DFT results

crystal, symmetry, system, theory, remark, result
CsBeBr3, #160, "Cl substitutional on Br, 1 in 27", HSE06, doubtful: it relaxed to a cell whose proportions differ from the given one's by over 8%, calculated largest eigenvalue gap in the neighborhood of the Fermi level 5.520 eV; calculated energy separation between the highest filled and lowest empty states 5.520 eV
Mg8LaZn4, I4/mmm, "Al substituting for Zn (site 1 of 2), 1 in 16", r2SCAN, doubtful, DOS near EF (about ±0.4 eV) 0.306 states/eV per atom